DFT results

At the revTPSS level, rhombohedral ordered Ga$_{0.4}$Al$_{0.6}$ (R$\bar{3}$m, No. 166) shows a magnetic moment of 0.00 μB per atom.
According to GGA-PBEsol, rhombohedral Zr$_2$Nb$_3$C$_4$O (R$\bar{3}$m, No. 166) has a magnetic moment of 0.00 μB per atom.
According to r²SCAN, rhombohedral Tl$_3$Er$_7$In$_6$O$_{24}$ (R$\bar{3}$, No. 148) (remark: 4f moments left out) has a magnetic moment of 0.00 μB per atom.
According to optB86b-vdW, rhombohedral Ca$_2$Zr$_2$N$_3$ (R$\bar{3}$m, No. 166) has a magnetic moment of 0.00 μB per atom.
At the HSE06+D3 level, orthorhombic Ag$_2$CdGeO$_4$ (Pmn2$_1$, No. 31) shows a magnetic moment of 0.00 μB per atom.
At the r²SCAN level, Ca4Ti5N9 (C2/m) shows a magnetic moment of 0.00 μB per atom.
At the r²SCAN level, cubic Cs$_2$BeTiO$_4$ (F$\bar{4}$3m, No. 216) shows a magnetic moment of 0.00 μB per atom.
At the r²SCAN level, Zr5Mo (C2/m) shows a magnetic moment of 0.00 μB per atom.
At the r²SCAN level, monoclinic CsTlZrTe$_3$ (P2$_1$/c, No. 14) shows a magnetic moment of 0.00 μB per atom.
According to HSE, RbLi₃Lu₂O₅ (Cmcm) has a magnetic moment of 0.00 μB per atom.
At the r2SCAN+rVV10 level, rhombohedral TiSeS (R3m, No. 160) shows a magnetic moment of 0.00 μB per atom.
At the r²SCAN level, tetragonal LiGe (P4/mmm, No. 123) shows a magnetic moment of 0.00 μB per atom.
At the GGA-PBEsol level, WSi2 (C222) shows a magnetic moment of 0.00 μB per atom.
According to r²SCAN, MgIr8Al7 (P4/mmm) has a magnetic moment of 0.00 μB per atom.
At the HSE level, InSi8P (R3m) shows a magnetic moment of 0.00 μB per atom.
At the r2SCAN+rVV10 level, CsB3Se5 (P212121) shows a magnetic moment of 0.00 μB per atom.